cubic Y2O3, Fe_Y, q = -2, S = 3/2, 6-fold coordinated Y site with a mean O–Y distance of 2.28 Å, approximate C1 symmetry
functional: PBEsol on HSE06 geometries
summed spin population Σρ(Fe): 3.02 electrons
summed spin population Σρ(O): 0.12 electrons
summed spin population Σρ(Y): -0.14 electrons

β-Ga2O3, (Li_Ga–Fe_Ga) defect complex, charge -1, spin 2, on the Ga site with 4 O at a mean 1.84 Å and the Ga site with 6 O at a mean 2.00 Å, about C1 symmetry
functional: r²SCAN on HSE06 geometries
summed spin population Σρ(Fe): 3.35 electrons
summed spin population Σρ(Ga): 0.04 electrons
summed spin population Σρ(Li): 0.00 electrons
summed spin population Σρ(O): 0.61 electrons